Simulation summary

When HgMg3Te4 (P-43m) (+3% uniaxial strain along [001]) is calculated with DFT (r2SCAN), the energy relative to the unstrained structure is 2.292 meV/atom and the uniaxial stress (tension positive) is 0.749 GPa.